Calculated properties

SiGe<sub>2</sub>N<sub>4</sub> (P2<sub>1</sub>/m)
functional: DFT (LDA)
calculated largest energy gap near the Fermi level: 2.946 eV
calculated ε(lowest unoccupied) − ε(highest occupied): 2.946 eV

AuCuGa<sub>2</sub>O<sub>4</sub> (gold copper gallium oxide) (P-6m2), Pt-for-Cu substitution, 1 of 4 replaced
functional: BEEF-vdW
calculated largest energy gap near the Fermi level: 0.312 eV
calculated ε(lowest unoccupied) − ε(highest occupied): 0.000 eV

Zn<sub>6</sub>S<sub>5</sub>Se (C2), neutral missing S atom (site 2 of 3), 36-atom host supercell
functional: hybrid DFT (HSE06)
calculated largest energy gap near the Fermi level: 2.826 eV
calculated ε(lowest unoccupied) − ε(highest occupied): 2.826 eV

MgCd2Sn3O6 (P1), S substituting for O (next to 2 Cd and 2 Sn), 1 in 12
functional: MS-PBEl
calculated largest energy gap near the Fermi level: 1.750 eV
calculated ε(lowest unoccupied) − ε(highest occupied): 1.750 eV